formula	case	theory	remark	transition level above valence band of amorphous In2O3 (+3/+2) [eV]
O vacancy with added S near the amorphous HfO$_2$/amorphous In$_2$O$_3$ interface	6.5 Å into the a-In$_2$O$_3$ from interface 1	TASK	one site in one model; one charge is only metastable; the glass itself may hold the carrier; includes a wider rearrangement of the stack; the same calculation in HSE06 missed its lab check	-0.03